crystal; symmetry; case; method; remark; highest zone-center phonon [cm⁻¹]
Heusler NbRu2Al; -; +1.5% biaxial strain in the (001) plane, other dimensions held; GGA-PBEsol; without LO-TO splitting; 297
LiYAuGa; F-43m; -; MACE-MPA-0 (machine-learned potential); without LO-TO splitting; 325